Calculated properties

crystal, symmetry, system, theory, remark, lattice thermal conductivity at 300 K (free paths limited by boundaries to 20 nm) [W/(m K)], lattice thermal conductivity at 300 K (free paths limited by boundaries to 100 nm) [W/(m K)], lattice thermal conductivity at 300 K (free paths limited by boundaries to 1000 nm) [W/(m K)]
3C-SiC, "F-43m, #216", "Pt on the C site (Pt_C), 1E20 defects/cc, defect charge +2, free-carrier scattering off", PBEsol (partly with r2SCAN force constants) + T-matrix and Boltzmann transport, "the same calculation in r2SCAN missed its lab check on dopants that give free carriers; the defect's scattering is probably a little low; from a small supercell, whose images affect the defect strongly", 29.1, 64.4, 106